{"compound": "Hg3CdS3Se", "space_group": "Amm2", "method": "PET-OMat-S+D3(BJ) (machine-learned potential)", "formation enthalpy [eV/atom]": -0.29}